Calculations on NiZnInSn in P3m1 with SevenNet-0 (machine-learned potential) yield an enthalpy of formation of -0.17 eV/atom.

Calculations on K2AuScCl6 in Fm-3m with GGA-PBEsol yield an enthalpy of formation of -1.62 eV/atom.